Simulation summary

| compound | system | method | remark | d(O–O) [Å] | highest defect-mode frequency in the harmonic, fixed-host approximation [cm⁻¹] | mean atoms-in-molecules (AIM) charge of that oxygen [e] |
|---|---|---|---|---|---|---|
| molecule of O2 occupying an interstice of a low-density amorphous InGaZnO4 network (mass density 5.24 g/cm³) | charge 0, as a triplet O2 molecule, with O bonded to no metal, and O bonded to Zn at 2.40 Å | r2SCAN | a learned potential made the glass | 1.213 | 1530 | -0.04 |
| interstitial O2 molecule in 2:1:2 amorphous In-Ga-Zn oxide (ratio In:Ga:Zn) | charge -2, as a peroxide ion, with O bonded to Zn at 2.00 Å, In at 2.28 Å, and O bonded to Zn at 1.97 Å, In at 2.25 Å | r2SCAN | a learned potential made the glass; in a larger cell the conduction band may take its electrons | 1.463 | 907 | -0.70 |
| self-trapped holes (a peroxide at charge +2) in amorphous In-Ga-Zn oxide (In:Ga:Zn = 10:1:1) | charge +2, as a peroxide ion, with O bonded to Zn at 1.92 Å, In at 2.14 Å, and O bonded to In at 2.14 Å, In at 2.30 Å, Zn at 2.48 Å | r2SCAN | a learned potential made the glass | 1.501 | 840 | -0.69 |
| an interstitial O2 molecule in amorphous In-Zn oxide (In:Zn = 2:1) | charge -1, as a superoxide ion, with O bonded to In at 2.51 Å, and O bonded to In at 2.38 Å, In at 2.42 Å, Zn at 2.43 Å | r2SCAN | a learned potential made the glass | 1.327 | 1112 | -0.43 |
| interstitial O2 molecule in 2:1:1 amorphous In-Ga-Zn oxide (ratio In:Ga:Zn) | charge -2, as a peroxide ion, with O bonded to In at 2.20 Å, In at 2.28 Å, and O bonded to Zn at 2.04 Å, In at 2.32 Å | r2SCAN | a learned potential made the glass; in a larger cell the conduction band may take its electrons | 1.488 | 831 | -0.69 |
| self-trapped holes (a peroxide at charge +2) in amorphous In-Ga-Zn oxide (In:Ga:Zn = 1:3:2) | charge +2, as a peroxide ion, with O bonded to Zn at 1.96 Å, In at 2.19 Å, and O bonded to Ga at 1.96 Å, Zn at 2.28 Å, In at 2.30 Å | r2SCAN | a learned potential made the glass; the holes would rather be in the valence band | 1.485 | 854 | -0.70 |
| an interstitial O2 molecule in amorphous In-Ga-Zn oxide (In:Ga:Zn = 4:1:1) | charge -1, as a superoxide ion, with O bonded to In at 2.24 Å, and O bonded to In at 2.31 Å | r2SCAN | a learned potential made the glass | 1.322 | 1177 | -0.41 |
| O_i in a-In-Ga-Zn-O (In:Ga:Zn = 3:2:1) | charge 0, as a peroxide ion, with O bonded to In at 2.13 Å, and O bonded to In at 2.26 Å, In at 2.36 Å, In at 2.37 Å | r2SCAN | a learned potential made the glass | 1.492 | 842 | -0.71 |
| interstitial O2 molecule in 2:1:3 amorphous In-Ga-Zn oxide (ratio In:Ga:Zn) | charge -1, as a superoxide ion, with O bonded to Zn at 2.14 Å, Zn at 2.15 Å, and O bonded to Zn at 2.05 Å, Zn at 2.12 Å | r2SCAN | a learned potential made the glass | 1.325 | 1164 | -0.41 |
| interstitial O2 molecule in 1:1:2 amorphous In-Ga-Zn oxide (ratio In:Ga:Zn) | charge -1, as a superoxide ion, with O bonded to Zn at 2.07 Å, and O bonded to Zn at 2.07 Å, Zn at 2.14 Å | r2SCAN | a learned potential made the glass | 1.333 | 1140 | -0.40 |
| interstitial O in amorphous In-Ga oxide (In:Ga = 1:5) | charge 0, as a peroxide ion, with O bonded to Ga at 1.97 Å, Ga at 2.01 Å, and O bonded to Ga at 1.95 Å, In at 2.23 Å | r2SCAN | a learned potential made the glass | 1.476 | 898 | -0.72 |
| molecular O2 interstitial defect in a-In2O3 | defect charge 0, O2 in the triplet state, with no O–metal bonding | r2SCAN | a learned potential made the glass | 1.208 | 1543 | -0.07 |
| amorphous gallium zinc oxide (Ga:Zn = 1:2 in atomic ratio) with interstitial oxygen | charge 0, as a peroxide ion, with O bonded to Ga at 1.90 Å, Zn at 2.08 Å, and O bonded to Zn at 1.92 Å, Zn at 1.98 Å | r2SCAN | a learned potential made the glass | 1.502 | 841 | -0.70 |
| O_i in a-In-Ga-Zn-O (In:Ga:Zn = 1:3:6) | charge 0, as a peroxide ion, with O bonded to Ga at 2.25 Å, In at 2.27 Å, and O bonded to Ga at 1.92 Å, Zn at 2.03 Å, Zn at 2.27 Å | r2SCAN | a learned potential made the glass | 1.501 | 808 | -0.73 |
| +2 charged peroxide defect (self-trapped holes) in amorphous Ga2O3 | charge +2, as a peroxide ion, with O bonded to Ga at 1.89 Å, Ga at 1.95 Å, and O bonded to Ga at 1.91 Å | r2SCAN | a learned potential made the glass | 1.476 | 868 | -0.69 |
| molecular O2 interstitial defect in amorphous InZnO (In/Zn = 1/1) | charge -2, as a peroxide ion, with O bonded to Zn at 2.10 Å, In at 2.24 Å, Zn at 2.37 Å, and O bonded to Zn at 2.08 Å, In at 2.28 Å, Zn at 2.30 Å | r2SCAN | a learned potential made the glass; in a larger cell the conduction band may take its electrons | 1.489 | 824 | -0.72 |
| self-trapped holes (a peroxide at charge +2) in amorphous In-Ga oxide (In:Ga = 1:2) | charge +2, as a peroxide ion, with O bonded to Ga at 1.95 Å, Ga at 2.02 Å, and O bonded to Ga at 1.89 Å, Ga at 1.94 Å | r2SCAN | a learned potential made the glass | 1.459 | 908 | -0.71 |
| interstitial O2 molecule in 1:1:4 amorphous In-Ga-Zn oxide (ratio In:Ga:Zn) | charge -2, as a peroxide ion, with O bonded to Ga at 2.06 Å, In at 2.29 Å, and O bonded to Zn at 1.96 Å, Zn at 2.00 Å | r2SCAN | a learned potential made the glass | 1.476 | 864 | -0.71 |
| peroxo species hosting self-trapped holes (charge state +2) in amorphous In-Ga-Zn-O (cation composition 2:3:1) | charge +2, as a peroxide ion, with O bonded to Ga at 1.88 Å, In at 2.28 Å, and O bonded to Zn at 2.01 Å, In at 2.19 Å, In at 2.53 Å | r2SCAN | a learned potential made the glass | 1.525 | 784 | -0.72 |
| O_i in a-In-Ga-Zn-O (In:Ga:Zn = 3:1:2) | charge 0, as a peroxide ion, with O bonded to Ga at 1.92 Å, Zn at 1.98 Å, and O bonded to Ga at 2.02 Å, Ga at 2.09 Å | r2SCAN | a learned potential made the glass | 1.500 | 853 | -0.72 |
| O_i in a-In-Ga-Zn-O (In:Ga:Zn = 1:2:1) | charge 0, as a peroxide ion, with O bonded to Zn at 2.04 Å, Zn at 2.04 Å, Zn at 2.05 Å, and O bonded to Ga at 2.01 Å, In at 2.20 Å | r2SCAN | a learned potential made the glass | 1.472 | 898 | -0.70 |
| O_i in a-In-Ga-Zn-O (In:Ga:Zn = 5:1:6) | charge 0, as a peroxide ion, with O bonded to In at 2.20 Å, In at 2.28 Å, In at 2.55 Å, and O bonded to In at 2.23 Å, In at 2.28 Å, Zn at 2.40 Å | r2SCAN | a learned potential made the glass | 1.500 | 846 | -0.73 |
| self-trapped holes (a peroxide at charge +2) in amorphous In-Zn oxide (In:Zn = 1:5) | charge +2, as a peroxide ion, with O bonded to Zn at 2.06 Å, In at 2.24 Å, Zn at 2.34 Å, and O bonded to Zn at 2.05 Å, Zn at 2.07 Å, Zn at 2.09 Å | r2SCAN | a learned potential made the glass; the holes would rather be in the valence band | 1.495 | 858 | -0.71 |
| an interstitial O2 molecule in amorphous In-Ga oxide (In:Ga = 1:1) | charge 0, as a triplet O2 molecule, with O bonded to no metal, and O bonded to no metal | r2SCAN | a learned potential made the glass | 1.204 | 1583 | -0.04 |